DFT results

Ba2YO4 (space group I4/mmm, No. 139)
functional: DFT-PBEsol
remark: doubtful: two programs disagree under PBEsol
N(E) within ~0.2 eV of EF: 1.206 states/eV per atom

CaInAlGe2 (space group P3m1, No. 156)
functional: DFT-r2SCAN
N(E) within ~0.2 eV of EF: 0.084 states/eV per atom

Pd2Ag2Zn (space group I4/mmm)
functional: optB88-vdW
N(E) within ~0.2 eV of EF: 0.248 states/eV per atom

CoNiAg (space group I4mm, No. 107)
functional: DFT-PBEsol
N(E) within ~0.2 eV of EF: 0.933 states/eV per atom
mean magnitude of the group velocity on the Fermi surface: 2.775 10⁵ m/s
spin polarization P close to the Fermi level: -63.06 %
highest spin moment of any atom: 1.752 μ_B

Sc2RuAl (space group P4/mmm), at 1.5 GPa
functional: AM05
N(E) within ~0.2 eV of EF: 0.416 states/eV per atom
mean magnitude of the group velocity on the Fermi surface: 4.799 10⁵ m/s

LaO2 (space group I4/mmm, No. 139)
functional: r2SCAN+D4
N(E) within ~0.2 eV of EF: 0.391 states/eV per atom
mean magnitude of the group velocity on the Fermi surface: 5.480 10⁵ m/s

Ir2PtNiAl2 (space group P4mm, No. 99), same cell size and shape as Co2PtNiAl2
functional: LAK
N(E) within ~0.2 eV of EF: 0.594 states/eV per atom

CdSb2 (space group I4122, No. 98), (110) plane strained biaxially by +1.5%, remaining dimensions unchanged
functional: optB86b-vdW
N(E) within ~0.2 eV of EF: 0.161 states/eV per atom